DFT results

DFT (r2SCAN) run on TiNbMnRh (space group #99) finished: average Bader charge of Ti = 1.20 e, average Bader charge of Nb = 0.66 e, average Bader charge of Mn = -0.56 e, average Bader charge of Rh = -1.30 e
DFT (r2SCAN) run on YPd3AuB (space group #191) finished: calculated energy gap = 0.00 eV
hybrid DFT (HSE06) run on AuPa(PO4)2 (space group #12) finished: calculated minimum direct energy gap = 3.06 eV, calculated band-gap energy (incl. SOC) = 2.64 eV, calculated lowest direct energy gap with spin–orbit effects = 2.67 eV
r2SCAN+rVV10 run on Cu2HgI3Cl (space group #8) finished: m_e* (DOS) = 0.35 m_e, effective DOS N_c (T = 300 K) = 5.1e+18 cm⁻³, energy separation to the next conduction band = 2.13 eV, effective mass of holes = 1.3 m_e, DOS effective mass m*_DOS (holes) = 2.0 m_e, N_V (300 K) = 7.2e+19 cm⁻³